compound; symmetry; system; method; remark; ²⁷Al principal hyperfine constant Aii (smallest in magnitude) [MHz]; intermediate-magnitude principal component of A(²⁷Al) [MHz]; largest-magnitude principal component of A(²⁷Al) [MHz]
aluminum nitride (AlN); -; O_N–v_Al center, charge 0, spin 1, about Cs symmetry, nucleus: Al with 4 N at 1.88 to 1.89 Å, 1.88 Å from the atom with the most spin, mean of 2 alike; HSE06; the isotropic part lacks core polarization; -10.3; -12.5; -12.9
theta-Al2O3; C2/m; vacancy of Al next to a vacancy of O, charge +2, spin 3/2, on the Al site with 4 O at a mean 1.77 Å and the O site with 3 Al at a mean 1.83 Å, about Cs symmetry, nucleus: Al with 4 O at 1.75 to 1.80 Å, 3.39 Å from the atom with the most spin, mean of 2 alike; HSE06; "the ground state is unsure; the isotropic part lacks core polarization"; -4.52; -5.13; -5.54